Calculated properties

| Compound | Space group | System | Functional | Remark | E_surf [J/m^2] |
|---|---|---|---|---|---|
| Cd2ZnSe3 | I-4m2 | (100) surface, 4.3 Å film | TPSS | doubtful: it includes the strain energy of another functional's geometry | 0.2 |
| TiNbO4 | I-4m2 | (100) surface, 3.9 Å film | PBE | - | 0.5 |
| RbAuO2 | Cmcm | (100) surface, 11.8 Å film | PBEsol | - | 0.2 |
| AlGa5As6 | Cm | (010) facet, t_film = 6.1 Å | PET-OMat-S (machine-learned potential) | - | 0.6 |